Simulation summary

| crystal | symmetry | system | functional | remark | result |
|---|---|---|---|---|---|
| La2Zn5Al3 | P-4m2 | at 3 GPa | DFT-PBEsol | doubtful | density of states within about 0.2 eV of the Fermi energy 0.386 states/eV per atom |
| Ta3B4 | Immm | +1.5% shear strain between [100] and [001] | DFT-PBEsol | - | density of states within about 0.2 eV of the Fermi energy 0.260 states/eV per atom; strain energy per atom 1.532 meV/atom; shearing stress (τ) 3.196 GPa |
| tetragonal Ta2PdSb3 | P-4m2 | on the lattice of Hf2PdSb3 | DFT (LDA) | - | density of states within about 0.2 eV of the Fermi energy 0.745 states/eV per atom |
| orthorhombic La4NiPdN4 | Cmmm | +3.6% biaxial strain in the (001) plane, other dimensions held | DFT-r2SCAN | doubtful: the k-mesh, or the interpolation on it, may be too coarse | density of states within about 0.2 eV of the Fermi energy 0.170 states/eV per atom |
| cubic Sc4SnTe3 | Pm-3m | on the lattice of Sc4GeTe3 | DFT-HSE06 | - | density of states within about 0.2 eV of the Fermi energy 0.295 states/eV per atom |
| hexagonal Dy3Zn3Si2Ge | P-62m | - | HISS | - | density of states within about 0.2 eV of the Fermi energy 0.481 states/eV per atom; spin polarisation near the Fermi level 33.97 %; largest local spin magnetic moment μ_spin 5.106 Bohr magnetons |
| Co7Au | Fm-3m | - | DFT-r2SCAN | - | density of states within about 0.2 eV of the Fermi energy 0.984 states/eV per atom; spin polarisation near the Fermi level -73.42 %; largest local spin magnetic moment μ_spin 1.952 Bohr magnetons |
| LaTa2Ge2 | I4/mmm | - | DFT-r2SCAN | - | density of states within about 0.2 eV of the Fermi energy 0.298 states/eV per atom |